First-principles data

monoclinic WCuRu3 (space group Cm) by PET-OMat-S (machine-learned potential) -> polycrystalline shear modulus in the Voigt-Reuss-Hill approximation 108.4 GPa, E_VRH 285.1 GPa, Poisson's ratio ν_H in the Hill approximation 0.315, longitudinal wave velocity of the polycrystalline aggregate 5.529 km/s, speed of sound (shear waves, polycrystal) 2.875 km/s, elastic Debye temperature θ_D 398.0 K
tetragonal Ti2IrPtNi2Tl2 (space group P-4m2) by PBEsol -> volume 15.4 Å³ per atom
orthorhombic tridymite (SiO2) (space group C2221), [001]–[100] shear strain: +5.4% by HSE06 -> CBM effective mass 0.56 m_0 [experiment: SiO2 (amorphous): electron mass 0.5 m_e (film, tunnelling effective mass, thermally grown thin oxide, Fowler-Nordheim tunnelling)]
Mn2IrO4 (space group Imma), Imma order with 62% unlike pairs by LDA (remark: not the ground state) -> net spin moment 1.03 μB/atom